DFT results

Task: estimate the vdW-DF3-opt2 result for the (110) surface of CaBiS2Br (C2/m) (7.7 Å film) (remark: doubtful: it includes the strain energy of another functional's geometry).
Answer: surface energy γ 0.52 J/m^2

Task: estimate the WC result for the (10-10) rhombohedral PbSnSSe surface (R-3m, #166) (thickness t = 3.6 Å) (remark: doubtful: it includes the strain energy of another functional's geometry).
Answer: surface energy γ 0.52 J/m^2